Computed values

Calculations on YAl3O6 (space group R3, rhombohedral) (+1.5% uniaxial deformation along [0001]) with HSE06 hybrid DFT yield a computed bandgap energy of 6.98 eV.
Calculations on ZrNbWPd (space group Immm, orthorhombic) with r2SCAN meta-GGA yield a lattice constant a of 3.411 angstrom, a unit-cell parameter b of 4.520 angstrom, a cell parameter along the c axis of 18.00 angstrom, a crystal density of 11.35 g/cc, an average nearest-neighbor distance of 2.800 angstrom and a shortest Pd–neighbor distance in the first coordination shell of 2.786 angstrom.
With LAK, we obtain for LaPdSi (space group P-6m2, hexagonal) an electronic density of states near the Fermi level (within about 0.2 eV) of 0.667 states/eV per atom and an average Fermi velocity of 4.293 10⁵ m/s.
Calculations on Ti4Fe (space group I4/m, tetragonal) ((001) biaxial strain, ε = -0.8%) with BEEF-vdW yield an electronic density of states near the Fermi level (within about 0.2 eV) of 1.352 states/eV per atom, a total energy per atom referenced to zero strain of 1.954 meV per atom and an average in-plane normal stress (+ tensile, − compressive) of -1.923 GPa.